First-principles data

r2SCAN+rVV10 gives one F atom on suspended monolayer hexagonal BN with a tetravacancy of one N and its three bonded neighbours (remark: bonds of the sheet break open; a lower site may be missing; only between two bound sites, not for getting free; leaving the opening costs more) a zero-point correction to the barrier for crossing the sheet from where the species lands of 0.00 eV. r2SCAN+rVV10 gives one N atom on free-standing graphene bearing a 21.8° tilt boundary built from pentagons and heptagons (remark: bonds of the sheet break open; only between two bound sites, not for getting free; leaving the opening costs more) a zero-point correction to the barrier for crossing the sheet from where the species lands of 0.01 eV. r2SCAN+rVV10 predicts that one Si atom on free-standing pristine monolayer 1H-WS2 (remark: bonds of the sheet break open; the atom probably desorbs more easily than it passes; assumes that the spin changes freely) has a zero-point correction to the barrier for crossing the sheet from where the species lands of 0.04 eV. r2SCAN+rVV10 predicts that one C atom on unsupported pristine single-layer graphene (remark: bonds of the sheet break open; the atom probably desorbs more easily than it passes; changing places with one of the sheet's atoms may be far easier; changing places with one of the sheet's atoms is probably far easier) has a zero-point correction to the barrier for crossing the sheet from where the species lands of 0.04 eV.